Simulation summary

## NbNiGe (space group F-43m, #216)
MACE-MPA-0 (machine-learned potential) results
heat of formation: -0.32 eV/atom

## Cs2MgI3Cl (space group Immm, #71)
PET-OMAD-S (machine-learned potential) results
heat of formation: -1.62 eV/atom

## ScHfSbO6 (space group P312, #149)
DFT-PBEsol results
heat of formation: -2.66 eV/atom

## Mg3Zn2S3Se2 (space group Cm, #8)
vdW-DF2 results
heat of formation: -1.31 eV/atom

## Hg4RhNi (space group I4/mmm, #139)
PET-OMat-S (machine-learned potential) results
heat of formation: 0.05 eV/atom

## CdSiAsN (space group I212121, #24)
MS-B86bl results
remark: doubtful: it includes the strain energy of another functional's geometry
heat of formation: -0.11 eV/atom

## Y2IrSi (space group Amm2, #38)
MACE-MPA-0 (machine-learned potential) results
heat of formation: -0.87 eV/atom

## BaZnGa (space group P63/mmc, #194)
DFT-PBEsol results
heat of formation: -0.30 eV/atom

## CeLiGe (space group P63/mmc, #194)
DFT-HSE06 results
remark: doubtful: the run may have ended in a false, metastable or unconverged electronic or spin state
heat of formation: -0.69 eV/atom

## LaIr3Pt2 (space group P6/mmm, #191)
MACE-MPA-0 (machine-learned potential) results
heat of formation: -0.49 eV/atom

## TiVMo2O6 (space group R3, #146)
SOGGA results
remark: doubtful: it includes the strain energy of another functional's geometry
heat of formation: -2.05 eV/atom

## Ba3La4O9 (space group R32, #155)
DFT (LDA) results
remark: doubtful: it includes the strain energy of another functional's geometry
heat of formation: -3.39 eV/atom